DFT results

Q: What does ωB97X-D3(BJ) give for gaseous TeI⁺ (triplet, cation of: tellurium monoiodide)?
A: The tellurium–iodine distance is 2.521 angstrom.